| crystal | system | functional | remark | result |
|---|---|---|---|---|
| RuO4* on NH-precovered Ru(0001), 7.9 NH nm⁻² | 1.02 nm² cell | rev-vdW-DF2 | the layer rearranges into a higher form than its reference, and a lower one may exist; an adsorbed state may be short-lived | net Bader charge on the adsorbate -2.20 e; work function change on adsorption 0.53 eV; highest harmonic wavenumber of the adsorbate 642 cm-1 |
| SiH(CH3)2 adsorbed on the W(110) surface | - | rev-vdW-DF2 | - | net Bader charge on the adsorbate -0.31 e; work function change on adsorption (one adsorbate per 1.14 nm²) -0.59 eV; highest harmonic wavenumber of the adsorbate 3032 cm-1 |
| GaEt3 adsorbed on Si(100)-(2×1), with one NH2 and one H on each dimer, and every NH2 on the same side of the row | coverage 0.85 per nm², intact | r2SCAN+rVV10 | - | net Bader charge on the adsorbate -0.11 e; vacuum level shift on adsorption 0.68 eV |
| AlMe2Cl on the clean (110) surface of copper | coverage 0.93 per nm², intact | r2SCAN+rVV10 | - | net Bader charge on the adsorbate 0.11 e; work function change on adsorption -0.26 eV |
| atomic N adsorbed on bare α-quartz SiO2(0001), closed by siloxane bridges | coverage 0.70 per nm² | r2SCAN+rVV10 | at best metastable, as a reacted form is lower in r2SCAN+rVV10 | net Bader charge on the adsorbate 0.00 e; vacuum level shift on adsorption 0.01 eV; magnitude of the adsorbate's Hirshfeld spin moment 2.95 μB |
| N2O adsorbed on the fluorinated m-HfO2(-111) surface with a surface F density of 18.3 nm⁻² | coverage 0.76 per nm², intact | r2SCAN+rVV10 | the surface is metastable, as it has a lower form | net Bader charge on the adsorbate 0.03 e; vacuum level shift on adsorption -0.25 eV |
| O2 on 2×1-reconstructed Si0.5Ge0.5(100) with both atoms of each dimer capped by one Cl | coverage 0.82 per nm², intact | r2SCAN+rVV10 | one random arrangement of the alloy; at best metastable, as a reacted form is lower in r2SCAN+rVV10; a bond of the surface opens | net Bader charge on the adsorbate -1.70 e; vacuum level shift on adsorption -0.15 eV; magnitude of the adsorbate's Hirshfeld spin moment 0.00 μB |
| Y(EtCp)3 adsorbed on hydroxylated α-Al2O3(0001), with 15.3 bridging OH per nm² | coverage 0.73 per nm², intact | r2SCAN+rVV10 | - | net Bader charge on the adsorbate 0.01 e; vacuum level shift on adsorption -0.02 eV |
| Hf(MeCp)2Me(OMe) adsorbed on β-Si3N4(0001) with 6.0 F and 6.0 NH per nm² | coverage 0.67 per nm², intact | r2SCAN+rVV10 | - | net Bader charge on the adsorbate 0.04 e; vacuum level shift on adsorption -0.35 eV |
| CH3C(C)CH2 adsorbed on the Mo(110) surface | - | rev-vdW-DF2 | - | net Bader charge on the adsorbate -1.21 e; work function change on adsorption (one adsorbate per 1.12 nm²) -0.40 eV; highest harmonic wavenumber of the adsorbate 3011 cm-1 |
| NH3 on the wurtzite ZnO(10-10) facet, hydroxylated with 3.0 terminal and 3.0 bridging OH per nm² and carrying 3.0 H2O per nm² | coverage 0.75 per nm², intact | r2SCAN+rVV10 | - | net Bader charge on the adsorbate 0.07 e; vacuum level shift on adsorption -0.25 eV |
| CH3N(CH3)CH2C(CH3)O* on Ni/Si-terminated NiSi(111) precovered with 10.4 O*/nm² | 1.16 nm² cell | rev-vdW-DF2 | the surface itself rearranges; the layer rearranges into a lower form than its reference; the layer has a lower arrangement that the search missed; the search may have missed a lower arrangement of the layer; may include a further rebuilding of the surface | net Bader charge on the adsorbate -1.30 e; work function change on adsorption -1.32 eV; highest harmonic wavenumber of the adsorbate 3102 cm-1 |
| Ti(CH3CH(CH3)O)2(NH) adsorbed on N/Ti-terminated TiN(100) | - | rev-vdW-DF2 | - | net Bader charge on the adsorbate -0.49 e; work function change on adsorption (one adsorbate per 1.34 nm²) -0.35 eV; highest harmonic wavenumber of the adsorbate 3443 cm-1 |
| EtCOOH adsorbed on hydroxylated anatase TiO2(001), with 4.7 terminal OH per nm² | coverage 0.78 per nm², intact | r2SCAN+rVV10 | the real surface's reconstruction is left out | net Bader charge on the adsorbate 0.05 e; vacuum level shift on adsorption -0.58 eV |
| (CH3)3CNH on Si-terminated tetragonal WSi2(112) | - | rev-vdW-DF2 | - | net Bader charge on the adsorbate -0.74 e; work function change on adsorption (one adsorbate per 1.24 nm²) -0.43 eV; highest harmonic wavenumber of the adsorbate 3430 cm-1 |
| cyclo-C(CH3)(O)CHCHCHCH adsorbed on Pt(111) | - | rev-vdW-DF2 | - | net Bader charge on the adsorbate -0.23 e; work function change on adsorption (one adsorbate per 1.29 nm²) -0.91 eV; highest harmonic wavenumber of the adsorbate 3075 cm-1 |
| N adatom on the Ir(111) surface with an initial NH areal density of 3.9 nm⁻² | 1.03 nm² cell | rev-vdW-DF2 | the layer rearranges into a lower form than its reference; the search may have missed a lower arrangement of the layer | net Bader charge on the adsorbate -0.76 e; work function change on adsorption 0.04 eV; highest harmonic wavenumber of the adsorbate 547 cm-1 |
| cyclo[CCHCHCHCHCH] adsorbed on Mo/N-terminated β-Mo2N(001) | - | rev-vdW-DF2 | - | net Bader charge on the adsorbate -0.97 e; work function change on adsorption (one adsorbate per 1.08 nm²) -0.08 eV; highest harmonic wavenumber of the adsorbate 3087 cm-1 |
| HfCl2 on the Hf/N-terminated (100) surface of HfN | - | rev-vdW-DF2 | - | net Bader charge on the adsorbate -0.38 e; work function change on adsorption (one adsorbate per 1.03 nm²) 0.46 eV; highest harmonic wavenumber of the adsorbate 294 cm-1 |
| Sn(NMe2)4 adsorbed on Ge(100)-(2×1), with one Cl on each dimer atom | coverage 0.78 per nm², intact | r2SCAN+rVV10 | the gap nearly closes, so it's sensitive to the cell and method; at best metastable, as a reacted form is lower in r2SCAN+rVV10 | net Bader charge on the adsorbate 0.12 e; vacuum level shift on adsorption -0.46 eV |
| SiBr2I/HfSi(210) (Si termination, lattice parameters b < c < a) | - | rev-vdW-DF2 | - | net Bader charge on the adsorbate -0.77 e; work function change on adsorption (one adsorbate per 1.07 nm²) 0.47 eV; highest harmonic wavenumber of the adsorbate 388 cm-1 |
| cyclo[CH2CH2CHCHCH] adsorbed on Si/Ti-terminated C54-TiSi2(131) (axes a < b < c) | - | rev-vdW-DF2 | - | net Bader charge on the adsorbate -0.69 e; work function change on adsorption (one adsorbate per 1.11 nm²) -0.60 eV; highest harmonic wavenumber of the adsorbate 3122 cm-1 |
| RhO(hfac) on Rh(211) | hfac: hexafluoroacetylacetonate | rev-vdW-DF2 | - | net Bader charge on the adsorbate -1.36 e; work function change on adsorption (one adsorbate per 1.78 nm²) 0.47 eV; highest harmonic wavenumber of the adsorbate 3028 cm-1 |
| ring fragment cyclo[C(CH2CH3)(SiI2)CHCHCHCH] adsorbed on the Si-terminated CoSi2(111) facet | - | rev-vdW-DF2 | some starts fell apart, so it may be short-lived | net Bader charge on the adsorbate -0.81 e; work function change on adsorption (one adsorbate per 1.49 nm²) -0.54 eV; highest harmonic wavenumber of the adsorbate 3105 cm-1 |